{"compound": "rhombohedral Hf2TaS3Se3", "space_group": "R3, No. 146", "system": "2D sheet, 1L", "method": "r²SCAN-L", "remark": "doubtful: it includes the strain energy of another functional's geometry", "formation energy per atom [eV atom⁻¹]": -1.37}
{"compound": "orthorhombic CaSnZn2O4", "space_group": "Pmm2, No. 25", "method": "DFT-LDA", "remark": "doubtful: it relaxed to a cell whose proportions differ from the given one's by over 8%", "formation energy per atom [eV atom⁻¹]": -1.95}